Within HSE, CrSBr (#216) is found to have a calculated band-gap energy of 2.31 eV. In the lab, CrSBr (Pmmn) shows a band gap of 1.5 eV (single crystal, direct, approximate value).